DFT results

At the SevenNet-l3i5 (machine-learned potential) level, monoclinic Ba7 O1 Sb4 [C2/m] shows a volume of 45 Å³/atom. According to HSE06, wolframite-type scandium tantalate has a volume of 12 Å³/atom.